Task: estimate the PBEsol ΔSCF on r2SCAN+rVV10 geometries result for a surface W atom (bonded to 10 W, and to C of the adsorbate; level with the adsorbate-free surface's top heavy atom; one of 2 alike) beside the adsorbed product of the step CoCp2 → Co(C5H5)* + C5H5* on bare W(110) slab (adsorbed at an areal density of 0.88/nm²) (remark: its lab check passed, but had no case like this; the product may have lower forms).
Answer: core-level W 4f7/2 binding energy (from the Fermi level, calibrated to one measured line) 31.11 eV and core-level W 4f7/2 binding-energy shift (relative to the substrate's own line) -0.28 eV